Simulation summary

gaseous V(CF3)Cl3 (name: trichloro(trifluoromethyl)vanadium) was studied in PBE0-D3(BJ)//ωB97X-D3(BJ) (remark: not checked against measurements), where its vertical ionisation energy (VIE) equals 9.66 eV, its adiabatic IP equals 9.37 eV, its E(neutral) − E(anion) with both at the neutral equilibrium geometry equals 3.51 eV, its adiabatic electron affinity E_ea equals 4.03 eV and its vertical detachment energy of the anion equals 4.51 eV.
Within binary-encounter-Bethe (BEB) theory on Hartree-Fock orbitals with an ωB97M-V threshold, gaseous RhF2Cl (name: chlorodifluororhodium) (remark: not checked against measurements; Hartree-Fock's electronic state may differ from DFT's) is found to have a total ionization cross section at an incident electron energy of 100 eV of 8.63 Å², a total ionization cross section at an incident electron energy of 200 eV of 7.56 Å², a total ionization cross section at an incident electron energy of 500 eV of 4.83 Å² and a total ionization cross section at an incident electron energy of 1000 eV of 3.03 Å².